Computed values

An ordered alloy formed by replacing 1 out of every 16 Si atoms with Sn in Si [Fd3̄m, No. 227] (Si₁₅Sn (F4̄3m), uncharged cell, stretched in the [111] direction with all other strains free to relax) was studied in r²SCAN, where its interatomic distance for the most elongated Si–Si neighbor pair under 0% tensile strain equals 2.389 Å, its interatomic distance for the most elongated Si–Si neighbor pair under 1% tensile strain equals 2.406 Å, its interatomic distance for the most elongated Si–Si neighbor pair under 2.5% tensile strain equals 2.433 Å, its interatomic distance for the most elongated Si–Si neighbor pair under 5% tensile strain equals 2.484 Å, its interatomic distance for the most elongated Si–Si neighbor pair under 7.5% tensile strain equals 2.540 Å and its interatomic distance for the most elongated Si–Si neighbor pair under 10% tensile strain equals 2.606 Å.